Formula, Case, Method, Remark, "lg(k/s⁻¹) at 150 °C, reactant already adsorbed", "lg(k/s⁻¹) at 250 °C, reactant already adsorbed", "lg(k/s⁻¹) at 350 °C, reactant already adsorbed"
α-cristobalite SiO2(101) with 4.9 F per nm², "ligand transfer F* + Al(C2H5)3 → C2H5* + AlF(C2H5)2, which hands C2H5 to a top Si atom (originally bonded to 3 O and 1 F), 1.63 nm² cell", transition-state theory on r2SCAN+rVV10, this method missed its lab check on barriers; a higher saddle may lie on the way, 2.9, 4.5, 5.7